DFT results

## Ni3Si [Pm-3m], Zr incorporated on the Ni sublattice (Zr_Ni)
r2SCAN meta-GGA results
Bader charge on Zr: 1.50 e
μ(Zr): 0 Bohr magnetons
Ω_rel: 13.8 Å3
shortest Zr-Ni interatomic distance: 2.53 Å
shortest Zr-Si interatomic distance: 2.69 Å

## [Zr(C5H8NO2)(OH)3(H2O)](aq), distorted octahedral, singlet, ligand bound by 1 amine N and 1 carboxyl O; ligand, in any protonation state: L-prolinate
ωB97M-V/SMD//B3LYP-D4 with no outer waters results
Zr-O(carboxyl) bond order (Wiberg): 0.48
Wiberg bond order between zirconium and the ligand's amine nitrogen: 0.31
WBI_min(Zr–OH): 0.85
maximum Zr–OH Wiberg bond index: 0.88
Zr–OH2 Wiberg bond index: 0.25

## otherwise clean GaAs(111)B-2×2, reaction C2H5* → H* + C2H4(g) (β-hydride elimination; the group's β H atom goes to a surface As atom that is bonded to its site) at two atoms of one trimer (As-C2H5 and bare As), 1.66 nm² cell
rev-vdW-DF2//r²SCAN+rVV10 results
remark: not checked against measurements; other bonds change too; the surface rearranged as it relaxed
ΔE_rxn (separated products): 1.02 eV
reaction energy to the adsorbed products, before desorption: 0.81 eV
energy required to desorb the gaseous product: 0.22 eV

## GaP, interstitial Ge (Ge_i) diffusion, path: the lowest for long-range travel, charge +2
r2SCAN meta-GGA results
remark: a rival form or path lies close; not checked against measurements
lowest eigenvalue of the saddle-point elastic dipole tensor relative to the orientation-averaged ground state (positive for lattice expansion): -3.8 eV
intermediate principal value of the saddle-point elastic dipole tensor relative to the orientation-averaged ground state (positive = expansive): -1.0 eV
highest principal value of the activation elastic dipole tensor (saddle point minus orientation-averaged ground state, positive for expansion): 10.9 eV

## F at the Cu(111)/TaN(0001) coincidence interface with N-terminated WC-type TaN, substituting for Cu 2.9 Å from the interface plane, one solute atom per 0.66 nm², matched at 4:3 surface cells, rotated by 30°, TaN strained by -0.6% and -0.6%
r2SCAN meta-GGA results
remark: not checked against measurements; an idealized interface, with no sites tried inside the TaN
energy change on moving the solute from a substitutional site in bulk Cu to the segregation site: 0.06 eV

## zinc blende CSi, N–vacancy complex (N_C–v_Si), 3C polytype, charge -1, spin 1, about C3v symmetry, nucleus: C with 3 Si at 1.82 to 1.83 Å, with the most spin, mean of 3 alike
r²SCAN on HSE06 geometries results
remark: in a test radical the isotropic part was over 25% off the all-electron value
carbon-13 contact hyperfine coupling: 83.2 MHz
b(¹³C) (where A∥ = a + 2b): 23.9 MHz

## Al3Nb [I4/mmm], Sc diffusion by exchange with a vacancy, on Al's site, paired with a vacancy of Al
r2SCAN meta-GGA results
remark: this method missed its lab check
Q at fixed vacancy concentration: 1.33 eV

## alpha-quartz O2Si [P3_221], B–Li complex (B_Si–Li_i), in its lowest form at each charge
HSE06 hybrid DFT results
remark: not checked against measurements
algebraically smallest eigenvalue of Pij, the elastic dipole tensor, in the 0 charge state (positive if the crystal expands): -4.3 eV
P2 (q = 0), elastic dipole tensor eigenvalue with P1 ≤ P2 ≤ P3 (positive for expansion): -2.2 eV
largest principal value of the elastic dipole tensor in charge state 0 (positive for lattice expansion): 0.0 eV

## SnS-type SnTe monolayer, at +4% strain along the armchair axis with the other axis held, in a form that is relaxed from a start with the two planes slid opposite ways, and the metals close together between the chalcogens, on the polar form's lattice
r²SCAN+rVV10 results
remark: not checked against measurements
energy measured from that of the polar phase: 94.90 meV per 4-atom cell

## H/Si0.5Ge0.5(100)-(2×1) with two H per dimer, one on each atom, C atom (in C2H6Al; bonded to 3 H and Al; one of 2 alike) of the adsorbed product of the step Si-H* + AlMe3 → Si-AlMe2* + CH4, coverage 0.82 per nm²
PBEsol ΔSCF on r²SCAN+rVV10 geometries results
remark: its lab check passed, but had no case like this; one random arrangement of the alloy; the product may have lower forms
binding energy Eb of the carbon 1s level with respect to the vacuum level of the surface without adsorbates (calibrated to one measured line): 288.55 eV

## hydrogen interstitial (H_i) in the vicinity of the SiO2–4H-SiC(11-20) interface, 1.5 Å into the 4H-SiC from interface 1, bonded to 1 C + 1 Si at charge +1, bonded to 2 Si at charge -1
HSE06 hybrid DFT results
remark: one site in one model
total spin moment in charge state +1: 0.00 Bohr magnetons
closest-neighbor bond length of the H atom, to C, charge state +1: 1.084 Å
partial charge of the hydrogen atom from intrinsic atomic orbitals, charge state +1: 0.11 e

## clean Ru(0001), ordered monolayer of the thiol C6H5F9S (R-SH → RS* + ½ H2, R = 1H,1H,2H,2H-perfluorohexyl), 3.17 molecules per nm², 2 per cell
rev-vdW-DF2 results
number of gauche defects in the chains: 0 per cell
avg. no. of bonds to substrate: 3 per molecule
average S(molecule)–Ru(surface) bond distance: 2.42 Å

## Re_2/NiSi(010), bare surface, Pnma with b < a and b < c, lowest form found, including any reaction with the surface
r²SCAN+rVV10 results
remark: this method missed its lab check; may include a change of the surface itself; it reacts with the surface, and a lower structure may well be missing; the thin slab distorts; the surface is metastable, as it has a lower form
per-atom dissociation energy of the supported cluster into isolated adatoms: 0.19 eV
energy per metal atom referenced to the bulk phase of the metal: 0.76 eV
Eb/n relative to isolated gas-phase atoms (positive = bound): 7.20 eV

## decomposition of adsorbed Zn(C2H5)Cl to adsorbed ZnCl and adsorbed C2H5 on the Ir(111) surface
harmonic transition-state theory on optB88-vdW//rev-vdW-DF2 results
remark: the same calculation in rev-vdW-DF2 missed its lab check on barriers; a bond is so stretched that an adsorbate may be little more than its pieces
lg(k_fwd/s⁻¹) at 200 °C: 7.6
lg(k_fwd/s⁻¹) at 300 °C: 8.2
lg(k_fwd/s⁻¹) at 400 °C: 8.7

## alpha-Ga2O3, Ce incorporated on the Ga sublattice (Ce_Ga), in the growth that favours it most, with chemical potentials relative to the elements of -4.51 eV for Ce and -0.17 eV for Ga
r²SCAN with HSE06 band edges results
remark: not checked against measurements
ΔEf(q = +1) with the Fermi energy at the VBM: -1.09 eV
formation energy with the Fermi level at midgap: 1.23 eV

## BN [F-43m], (111) cleavage, cut between atomic planes 1.56 Å apart, with B outermost on one side and N on the other
r2SCAN meta-GGA results
remark: may depend on the slab's thickness
decohesion energy for complete rigid separation: 13.168 J/m^2